rev-vdW-DF2//r²SCAN+rVV10 predicts that the reaction Hf(NMe2)4 → C8H23HfN4* + H* (by C-H scission; Hf(NMe2)4 = tetrakis(dimethylamido)hafnium) at a full inhibitor layer of hexafluoroacetylacetone (enol) (bound by Hhfac → C5HO2F6* + ½ H2; 2.5 per nm²) on clean (0001) facet of Ru (A = 1.57 nm² per cell) (remark: not checked against measurements; the inhibitors move aside, over an unknown barrier) has a ΔE‡ relative to the separated reactants of 0.18 eV, an activation energy from the adsorbed state of 0.91 eV and a change in transition-state energy on inhibition, inhibited minus uninhibited, most favourable site on each surface of 3.02 eV.
ωB97M-V//r²SCAN+rVV10 predicts that the reaction O-H* + MoO2Cl2 → O-MoO2Cl* + HCl at a full inhibitor layer of dichlorodimethylsilane (bound by SiMe2Cl2 + H* → SiC2H6Cl* + HCl; 2.8 per nm²) on amorphous SiO2 with 4.1 OH per 100 Å² of surface (A = 1.45 nm² per cell) (remark: not checked against measurements; one patch of a glass that a learned potential made; the slab has a lower form) has a ΔE‡ relative to the separated reactants of 0.47 eV, an activation energy from the adsorbed state of 0.94 eV, a ΔE_rxn (separated reactants → adsorbed products) of 0.15 eV and a ΔE, separated reactants → separated products of 0.19 eV.
r²SCAN+rVV10 gives the reaction N-H* + Ru(C6H6)(chd) → N-Ru(C6H6)(chd·H)* (Ru(C6H6)(chd) = (benzene)(1,3-cyclohexadiene)ruthenium) at a full inhibitor layer of acetylacetone (enol) (bound by Hacac + NH2* → C5H7O2* + NH3; 3.4 per nm²), less one molecule per cell, on non-crystalline Si3N4 with 4.3 surface NH2 and 4.3 surface NH per square nanometer (A = 1.16 nm² per cell) (remark: not checked against measurements; a spectator ligand has slipped on or left its metal; an unconfirmed saddle; its edge-sharing tetrahedra may be unusually reactive; one patch of a glass that a learned potential made; the slab has a lower form) a ΔE‡ relative to the separated reactants of 1.94 eV, an activation energy from the adsorbed state of 2.63 eV and a change in transition-state energy on inhibition, inhibited minus uninhibited, most favourable site on each surface of 1.01 eV.
optB88-vdW//r²SCAN+rVV10 gives the reaction Ru(EtCp)2 → C14H17Ru* + H* (by C-H scission; Ru(EtCp)2 = bis(ethylcyclopentadienyl)ruthenium) at a full inhibitor layer of pyridine (bound by pyridine → C5H4N* + ½ H2; 4.7 per nm²) on clean (110) facet of W (A = 1.48 nm² per cell) (remark: not checked against measurements; the inhibitors move aside, over an unknown barrier) a ΔE‡ relative to the separated reactants of 1.40 eV, an activation energy from the adsorbed state of 2.29 eV, a change in transition-state energy on inhibition, inhibited minus uninhibited, most favourable site on each surface of 4.52 eV and a ΔE_rxn (separated reactants → adsorbed products) of 0.78 eV.
HSE06-D3(BJ)//r²SCAN+rVV10 gives the reaction Mo(C6H6)2 → Mo(C6H6)* + C6H6 at a full inhibitor layer of acetylacetone (enol) (bound by Hacac + OH* → C5H7O2* + H2O; 3.6 per nm²) on amorphous Al2O3 with 7.2 OH per 100 Å² of surface (A = 1.11 nm² per cell) (remark: not checked against measurements; a higher saddle may lie on the way; a structure isn't fully relaxed; from a constrained structure, not a true saddle; one patch of a glass that a learned potential made; the slab has a lower form) a ΔE‡ relative to the separated reactants of 4.44 eV and a change in transition-state energy on inhibition, inhibited minus uninhibited, most favourable site on each surface of 3.62 eV.
optB88-vdW//r²SCAN+rVV10 gives the reaction [C4H9S]* + Mo(PhEt)2 → [C4H9S]Mo(PhEt)* + PhEt (Mo(PhEt)2 = bis(ethylbenzene)molybdenum) at a full inhibitor layer of butanethiol (bound by BuSH → C4H9S* + ½ H2; 5.6 per nm²), less one molecule per cell, on bare TiN(100) (1.78 nm² cell) (remark: not checked against measurements; a structure isn't fully relaxed; from a constrained structure, not a true saddle; the reference layer relaxed to a lower form) a ΔE‡ relative to the separated reactants of 2.63 eV.
optB88-vdW//r²SCAN+rVV10 gives the reaction [C4H9S]* + MoCl5 → Cl* + [C4H9S]MoCl4 at a full inhibitor layer of butanethiol (bound by BuSH + OH* → C4H9S* + H2O; 3.3 per nm²) on amorphous HfO2 with 6.7 OH per 100 Å² of surface (A = 1.19 nm² per cell) (remark: not checked against measurements; an unconfirmed saddle; one patch of a glass that a learned potential made) a ΔE‡ relative to the separated reactants of -1.24 eV and an activation energy from the adsorbed state of 0.43 eV.